[DFT-PBEsol] CsCl-type CuZr: volume = 16.8 Å³/atom
[DFT-PBE] GeSiO4 (C2), -2.4% biaxial strain parallel to (001) (remark: doubtful): hole mass (harmonic mean over directions) = 3.622 m_e